Calculated properties

* N on O's site with added H near the interface of amorphous Al2O3 on amorphous InGa3Zn2O8, 0.2 Å into the amorphous InGa3Zn2O8 from interface 1: HISS (remark: one site in one model; the passivant doesn't stay bonded at the defect; its depth differs with its charge; not checked against measurements) binding energy (positive if bound) relative to a free H atom (charge +1 before and after) 3.50 eV
* amorphous indium gallium zinc oxide with an atomic ratio of In:Ga:Zn = 1:1:2, Ga atom (with a share of the trapped electrons; neighbours O at 1.87, 1.91 and 1.94 Å; nearest metal Zn at 2.46 Å; 1.51 Å from the defect) at an O vacancy with one H 2.1 Å away (charge -1; as H on metal; the missing O was bonded to 1 Ga and 3 Zn; the metals nearest to the vacant site are Ga at 1.5 Å, Zn at 1.7 Å, Zn at 1.8 Å, Zn at 2.0 Å and Zn at 3.3 Å): HSE06 on r2SCAN geometries (remark: such values missed their lab check; a learned potential made the glass; it may ionize in a larger cell; metals trap two of the electrons, and in HSE06 such forms are almost never as stable as charge +1; the sign means little, as η is near 1) quadrupole coupling C_Q of ⁷¹Ga -19.5 MHz, field-gradient asymmetry η 0.93
* 2H-AlN, Li$_{\mathrm{Al}}$ defect, charge -1, spin 1/2, about C3v symmetry, nucleus: Al with 4 N at 1.87 to 1.91 Å, 1.89 Å from the atom with the most spin, mean of 3 alike: HSE06 (remark: the isotropic part lacks core polarization) isotropic ²⁷Al hyperfine coupling a -26.8 MHz, axial ²⁷Al hyperfine coupling b (A∥ = a + 2b) 1.01 MHz
* W-doped rutile GeO$_2$ (P42/mnm) with 4.17% of the Ge sites substituted (1.5×10²¹ cm⁻³), neutral dopants repeated periodically, r2SCAN lattice constants of the undoped host, site symmetry mmm (D$_{2h}$), SOC neglected: LAK on r2SCAN geometries (remark: not checked against measurements; another form is close in energy, and other methods may prefer it) mean energy of the majority-spin W d level in the conduction band (above the valence band edge) 3.93 eV, bottom of the majority-spin W d level in the conduction band (above the valence band edge) 3.91 eV, top of the majority-spin W d level in the conduction band (above the valence band edge) 3.95 eV, filling of the majority-spin W d level in the conduction band 0.0 %, share on W of the majority-spin W d level in the conduction band 78 %
* SiH$_3$SiH$_2$ on NbSi$_2$(10-12) with Si termination and an F precoverage of 16.3 per nm², slab area 1.53 × 10⁻¹⁴ cm² per cell: rev-vdW-DF2 (remark: the surface itself rearranges; an adsorbed state may be short-lived; the layer has a lower arrangement that the search missed; may include a further rebuilding of the surface) net Bader charge on the adsorbate 0.38 e, work function change on adsorption -0.22 eV, highest harmonic wavenumber of the adsorbate 2208 cm-1
* isolated P adatom on a 1T-SnS$_2$ monolayer: transition-state theory on r2SCAN+rVV10 (remark: this method missed its lab check on barriers; may depend on the cell and k-mesh) rate per path of hopping in the easiest direction (25 °C) 1.3e+08 s⁻¹, rate per path of hopping in the easiest direction (100 °C) 1.3e+09 s⁻¹, rate per path of hopping in the easiest direction (250 °C) 1.7e+10 s⁻¹, rate per path of hopping in the easiest direction (400 °C) 7.1e+10 s⁻¹
* OH-covered SiO$_2$ (0001) surface (α-quartz model) with 9.7 silanediol-type hydroxyls per nm², counted as OH, etch step (*O)2Si(OH)2 + HCl(g) + H2O(g) → (*O)2SiCl(OH) + H2O(g) + H2O(g) (HCl replacing OH, with H2O as the proton's relay), periodic surface cell, 1.44 nm² in area: ωB97M-V//r2SCAN+rVV10 (remark: not checked against measurements; a proton is already shared or passed in the adsorbed state) co-adsorption energy of both molecules before reaction (negative if bound) -0.69 eV
* amorphous GaZnO_x (Ga/Zn = 1/1), O atom (bonded to 3 Ga and 1 Zn; 3.79 Å from the defect) at interstitial H (charge +1; as a hydroxyl; nearest metals Ga at 2.3 Å, Zn at 2.4 Å, Zn at 2.5 Å, Ga at 2.7 Å and Ga at 2.8 Å): r2SCAN (remark: not checked against measurements; a learned potential made the glass; without the cell's charged background, about 0.2 eV higher per unit of positive charge; with the core hole its sign may differ) initial-state O 1s binding-energy shift (relative to its element's mean in the defect-free film) 0.46 eV, initial-state O 1s binding-energy shift (relative to the same atom without the defect) 0.13 eV
* CH$_2$OH/Ru(10-15) precovered with p-cymene at a density of 0.6 nm⁻², 1.69 nm² cell, cymene: p-cymene: rev-vdW-DF2 (remark: this method missed its lab check on clean surfaces; the search may have missed a lower arrangement of the layer) formation energy (against CH4(g), H2O(g) and H2(g)) 0.35 eV
* orthorhombic antipolar HfO$_2$ (space group No. 61, Pbca) containing lanthanum on 3.12% and vanadium on 3.12% of its cation sites, no applied stress, one SQS realization with cell contents Hf$_{30}$LaVO$_{64}$: HSE06 on r2SCAN+rVV10 geometries (remark: not checked against measurements) energy relative to the polar Pca21 phase -2.0 meV per formula unit
* HfO$_2$ in the orthorhombic Pbcn structure with 12.5% Ce substitution on the cation sublattice, Hf$_{28}$Ce$_4$O$_{64}$ SQS supercell, one configuration, matched to the polar phase's (111) plane at +2% biaxial strain, own lowest-energy orientation: r2SCAN+rVV10 volume per cation site 36.57 Å³, mean in-plane stress (positive if tensile) 3.5 GPa
* Rh solute at the Σ9(114)[1-10] STGB in bcc Mo, 0.84 nm² per solute atom: PBEsol (remark: only its sign in r2SCAN was checked against measurements) Rice-Wang change in the work of separation per solute atom (negative if embrittling) (solute at its most stable site on either fracture surface) -0.12 eV